According to DFT (r2SCAN), ReNF (P2_1/c) has a formation enthalpy of -1.0 eV atom⁻¹.
At the r2SCAN+rVV10 level, Cu2Al4Te7 (C2) shows a formation enthalpy of -0.5 eV atom⁻¹.
At the DFT (r2SCAN) level, Fe6GaGe (Fm-3m) shows a formation enthalpy of -0.1 eV atom⁻¹.
At the DFT (r2SCAN) level, Cs2LiCoCl6 (P-3m1) shows a formation enthalpy of -1.7 eV atom⁻¹.